First-principles data

According to r2SCAN+rVV10, the ligand transfer F* + Zn(C2H5)2 → C2H5* + ZnF(C2H5), which hands C2H5 to a top Al atom (originally bonded to 5 F) on α-AlF3(01-12) at its fivefold site (1.92 nm² cell) has a zero-point correction to the activation barrier from the adsorbed state of -0.02 eV, a ZPE correction to the transition-state energy (vs. separated reactants) of 0.00 eV and a zero-point energy contribution to the adsorption energy prior to reaction of 0.02 eV.

According to r2SCAN+rVV10, the reaction C (second layer) + Si (top layer) → C (top layer) + Si (second layer) (direct exchange between the top two layers; the two bonded atoms swap places directly, with no adatom or vacancy to help) on biaxially strained (+1.5%) clean Si(001)-(2×1) (surface supercell of 2.44 nm²) (remark: the reference surface relaxed to a lower form) has a ZPVE correction to the activation barrier of -0.02 eV.

According to r2SCAN+rVV10, the reaction P(SiH3)3(g) → P(SiH3)2* + SiH3* (dissociative adsorption) at the two atoms of one dimer (bare Si and bare Si) on 2×1-reconstructed Si(001) with all other surface sites terminated by Cl (simulation cell of area 2.36 nm²) has a zero-point energy correction to the activation barrier from the adsorbed state of -0.02 eV, a ZPE correction to the TS energy (relative to separated reactants) of 0.07 eV, a zero-point vibrational energy (ZPVE) correction to the adsorption energy prior to reaction of 0.09 eV and a ZPVE correction to the reaction energy from separated reactants to the product of 0.08 eV.

At the r2SCAN+rVV10 level, the reaction O-H* + AlCl3 → O-AlCl2* + HCl (first ligand exchange) on hydroxylated wz-ZnO(10-10) surface bearing 3.0 terminal and 3.0 bridging OH plus 3.0 H2O per nm² (surface supercell of 1.34 nm²) (remark: other bonds change too) shows a zero-point correction to the reaction barrier measured from an intermediate state of -0.21 eV, a ZPE correction to the transition state energy, referenced to the separated reactants of 0.01 eV, a ZPE contribution to the adsorption energy of the precursor state before reaction of 0.04 eV and a ΔE_ZPE of the overall reaction, from separated reactants to separated products of -0.12 eV.

At the r2SCAN+rVV10 level, the reaction Cu(acac)2 → Cu(acac)* + acac* (dissociative adsorption) on clean cobalt (0001) surface (surface supercell of 0.84 nm²) (remark: crowded by its periodic images; the saddle covers only a later part of the step) shows a zero-point energy correction to the activation energy from the adsorbed state of -0.08 eV and a ZPE correction to the transition state energy, referenced to the separated reactants of -0.13 eV.

According to r2SCAN+rVV10, the etch step H2O2(g) → H2O (near the surface, with no covalent bond to it) + O (on a further C and a further H), with the surface's C-H parted (the first reaction of H2O2 near the C-C back bond of (*C)2(*CH)CH) on H-terminated diamond(100)-(2×1) with one H per dimer atom (cell area 1.01 nm²) (remark: its electronic state is in doubt) has a zero-point correction to the activation barrier from the adsorbed state of -0.10 eV and a ZPE correction to the transition-state energy (vs. separated reactants) of -0.07 eV.

According to r2SCAN+rVV10, the etch step *OH + *OH → *O + H2O(g) (H2O forming from OH and a neighbouring OH; once the site has reacted with 2 HCl) on clean (-111)-oriented slab of monoclinic ZrO2 (cell area 1.33 nm²) (remark: the initial surface may have a lower form) has a zero-point vibrational energy correction to the activation barrier of -0.12 eV and a ΔZPE for the step to the separated products of -0.10 eV.

According to r2SCAN+rVV10, the etch step *GaCl + HF(g) → *GaCl-F + H (on 1 N) (HF splitting its H-F bond) on GaN(0001) with 3 Cl per 4 outermost Ga atoms (initial bond lengths at one Ga site: Ga–N 1.94, 1.95, 1.97 Å, Ga–Cl 2.17 Å, cell area 1.05 nm²) (remark: the polar slab has an unscreened field; the saddle covers only a later part of the step) has a zero-point correction to the activation barrier from the adsorbed state of -0.07 eV and a ZPE correction to the transition-state energy (vs. separated reactants) of -0.01 eV.

According to r2SCAN+rVV10, the reaction O-H* + (O)2SiCl2* → (O)3SiCl* + HCl (later ligand exchange; following O-H* + SiCl4 → O-SiCl3* + HCl and then O-H* + O-SiCl3* → (O)2SiCl2* + HCl; the grafted Si is bonded to two O of the surface) on hydroxylated α-Al2O3(0001) surface bearing 15.3 bridging OH per nm² (simulation cell of area 1.37 nm²) has a ZPVE correction to the barrier of -0.03 eV and a ΔZPE (reactants → separated products) of -0.16 eV.

At the r2SCAN+rVV10 level, the ligand transfer F* + AlCl(CH3)2 → Cl* + AlF(CH3)2, which hands Cl to a top Sc atom (originally bonded to 5 F; already with 2 Cl in place of as many F) on 5-coordinated surface site of ScF3 (100) (cell area 1.62 nm²) (remark: other bonds change too) shows a zero-point correction to the activation barrier from the adsorbed state of -0.04 eV, a ZPE correction to the transition-state energy (vs. separated reactants) of 0.04 eV and a zero-point contribution to the reaction energy with reactants and products both at infinite separation of 0.00 eV.

At the r2SCAN+rVV10 level, the etch step (*N)2(*NH)SiF + H2O(g) → (*N)(*NH)SiF(OH) + *NH (H2O breaking the Si-N back bond (to *N)) on amorphous Si3N4 with 4.3 F and 4.3 NH per nm² (at the Si that starts bonded to F at 1.59, N at 1.69, N at 1.80 and N at 1.84 Å, whose 1.84 Å bond breaks, 1.16 nm² cell) (remark: one patch of a glass that a learned potential made; one site of one small amorphous model; the surface is metastable, as it has a lower form) shows a ZPE correction to the activation energy from the adsorbed state of 0.02 eV, a zero-point energy correction to the TS energy with respect to the isolated reactants of 0.12 eV and a zero-point contribution to the adsorption energy of the reactant of 0.1 eV.

At the r2SCAN+rVV10 level, the reaction O-Mg(C5H5)* + H2O → O-Mg(OH)* + CpH (co-reactant's ligand exchange; following O-H* + MgCp2 → O-Mg(C5H5)* + CpH; the grafted Mg is bonded to two O and one OH of the surface) on monoclinic HfO2(-111) bearing 2.3 terminal OH and 2.3 bridging OH per nm² (hydroxylated) (simulation cell of area 1.31 nm²) (remark: the saddle covers only a later part of the step) shows a zero-point energy correction to the activation barrier from the adsorbed state of -0.16 eV and a ZPE correction to the TS energy (relative to separated reactants) of -0.04 eV.